compound; space group; case; functional; result
trigonal Y2ZnGa3; No. 156; (11-20) surface plane, d_slab = 6.5 Å; PET-MAD-S 1.6 (machine-learned potential); specific surface energy 1.36 J/m2
trigonal TaTi3Pt2Al6; No. 156; -; DFT (r2SCAN); formation energy per atom -0.74 eV per atom
cubic MnRuNiGa; No. 216; Mn(Ga)^0, calculated in a cell of 32 atoms; DFT (PBEsol); "near-Fermi-level density of states (DOS, window half-width ≈ 0.4 eV) 0.728 states/eV per atom; near-EF spin polarization 51.85 %; total magnetization of the cell 35.67 Bohr magnetons; highest spin magnetic moment among all atomic sites 3.230 Bohr magnetons"
trigonal SrCa2O3; No. 164; -; MACE-MPA-0 (machine-learned potential); V/N 15.2 Å3/atom